Calculated properties

Task: estimate the r2SCAN result for CdRe2Ti3 (space group P4/mmm).
Answer: E_surf for the lowest-energy termination of the most easily formed face 0.87 J m⁻² and work function Φ for the most stable facet and termination 3.87 eV

Task: estimate the r2SCAN result for AlCo2Gd2 (space group Immm).
Answer: E_surf for the lowest-energy termination of the most easily formed face 0.66 J m⁻²

Q: What does r2SCAN+rVV10 give for Ta6Mo5Os (space group Immm)?
A: The E_surf for the lowest-energy termination of the most easily formed face is 3.23 J m⁻² and the work function Φ for the most stable facet and termination is 4.86 eV.

Q: What does r2SCAN give for Al4Ba (space group I4/mmm)?
A: The E_surf for the lowest-energy termination of the most easily formed face is 0.68 J m⁻².

Task: estimate the r2SCAN result for La3Cd (space group Pm-3m).
Answer: E_surf for the lowest-energy termination of the most easily formed face 0.76 J m⁻² and work function Φ for the most stable facet and termination 3.06 eV

Task: estimate the r2SCAN result for AlOSc3 (space group Pm-3m).
Answer: E_surf for the lowest-energy termination of the most easily formed face 1.21 J m⁻² and work function Φ for the most stable facet and termination 3.22 eV

Q: What does PBEsol give for 6H-CaAlSi (space group P63/mmc)?
A: The E_surf for the lowest-energy termination of the most easily formed face is 0.96 J m⁻².

Task: estimate the r2SCAN result for AlPtU (space group P-62m).
Answer: E_surf for the lowest-energy termination of the most easily formed face 1.52 J m⁻²

Q: What does r2SCAN give for Sc2Rh5Si (space group Cmmm)?
A: The E_surf for the lowest-energy termination of the most easily formed face is 1.95 J m⁻².

Task: estimate the r2SCAN result for keithconnite (Pd20Te7).
Answer: E_surf for the lowest-energy termination of the most easily formed face 0.48 J m⁻² and work function Φ for the most stable facet and termination 4.76 eV

Q: What does r2SCAN give for Lu5S2 (space group C2/c)?
A: The E_surf for the lowest-energy termination of the most easily formed face is 0.84 J m⁻² and the work function Φ for the most stable facet and termination is 2.70 eV.

Q: What does r2SCAN+rVV10 give for Co13Fe2 (space group P-1)?
A: The E_surf for the lowest-energy termination of the most easily formed face is 2.99 J m⁻² and the work function Φ for the most stable facet and termination is 4.78 eV.

Task: estimate the r2SCAN result for C4NbZr3 (space group R-3m).
Answer: E_surf for the lowest-energy termination of the most easily formed face 1.58 J m⁻² and work function Φ for the most stable facet and termination 3.68 eV

Q: What does r2SCAN+rVV10 give for GeTeZr2 (space group R3m)?
A: The E_surf for the lowest-energy termination of the most easily formed face is 1.30 J m⁻² and the work function Φ for the most stable facet and termination is 4.97 eV.

Q: What does r2SCAN give for CNTi2 (space group R-3m)?
A: The E_surf for the lowest-energy termination of the most easily formed face is 1.57 J m⁻² and the work function Φ for the most stable facet and termination is 3.41 eV.

Q: What does r2SCAN+rVV10 give for Zr2MoPd (space group Fm-3m)?
A: The E_surf for the lowest-energy termination of the most easily formed face is 1.73 J m⁻² and the work function Φ for the most stable facet and termination is 3.96 eV.

Q: What does r2SCAN give for C3Hf2Ta (space group Pnma)?
A: The E_surf for the lowest-energy termination of the most easily formed face is 1.72 J m⁻² and the work function Φ for the most stable facet and termination is 3.46 eV.

Q: What does r2SCAN+rVV10 give for Heusler Co2GeZn?
A: The E_surf for the lowest-energy termination of the most easily formed face is 1.61 J m⁻².

Q: What does r2SCAN give for TeY2Zn2 (space group P-6m2)?
A: The E_surf for the lowest-energy termination of the most easily formed face is 0.84 J m⁻² and the work function Φ for the most stable facet and termination is 4.36 eV.

Task: estimate the r2SCAN result for LaMgPdSi2 (space group P4/nmm).
Answer: E_surf for the lowest-energy termination of the most easily formed face 1.10 J m⁻²

Task: estimate the r2SCAN result for YCu9Si2 (space group I41/amd).
Answer: E_surf for the lowest-energy termination of the most easily formed face 1.48 J m⁻² and work function Φ for the most stable facet and termination 3.75 eV

Task: estimate the r2SCAN result for HfOZr (space group Pmn2_1).
Answer: E_surf for the lowest-energy termination of the most easily formed face 1.39 J m⁻² and work function Φ for the most stable facet and termination 4.02 eV

Task: estimate the r2SCAN+rVV10 result for BaPtSi (space group P2_13).
Answer: E_surf for the lowest-energy termination of the most easily formed face 0.89 J m⁻² and work function Φ for the most stable facet and termination 2.20 eV

Task: estimate the r2SCAN result for CoGaY (space group Pnma).
Answer: E_surf for the lowest-energy termination of the most easily formed face 1.05 J m⁻² and work function Φ for the most stable facet and termination 3.11 eV

Task: estimate the r2SCAN+rVV10 result for Co8Fe (space group I4/mmm).
Answer: E_surf for the lowest-energy termination of the most easily formed face 2.74 J m⁻² and work function Φ for the most stable facet and termination 5.16 eV

Task: estimate the r2SCAN result for Al2CTa3 (space group P4_132).
Answer: E_surf for the lowest-energy termination of the most easily formed face 2.12 J m⁻² and work function Φ for the most stable facet and termination 4.48 eV

Q: What does r2SCAN give for CoGeMn2 (space group Imm2)?
A: The E_surf for the lowest-energy termination of the most easily formed face is 1.38 J m⁻² and the work function Φ for the most stable facet and termination is 4.97 eV.

Q: What does r2SCAN give for AgInTi4 (space group Cmmm)?
A: The E_surf for the lowest-energy termination of the most easily formed face is 1.01 J m⁻² and the work function Φ for the most stable facet and termination is 3.53 eV.

Q: What does r2SCAN give for N2OZr6 (space group Pnnm)?
A: The E_surf for the lowest-energy termination of the most easily formed face is 1.72 J m⁻² and the work function Φ for the most stable facet and termination is 2.99 eV.

Q: What does r2SCAN+rVV10 give for Bi4Sc5Se (space group I4/mmm)?
A: The E_surf for the lowest-energy termination of the most easily formed face is 0.61 J m⁻² and the work function Φ for the most stable facet and termination is 3.99 eV.

Task: estimate the r2SCAN+rVV10 result for Fe3Pd8 (space group C2/m).
Answer: E_surf for the lowest-energy termination of the most easily formed face 1.91 J m⁻² and work function Φ for the most stable facet and termination 4.97 eV

Q: What does r2SCAN give for NbSe4 (space group P4/mcc)?
A: The E_surf for the lowest-energy termination of the most easily formed face is 0.03 J m⁻² and the work function Φ for the most stable facet and termination is 4.20 eV.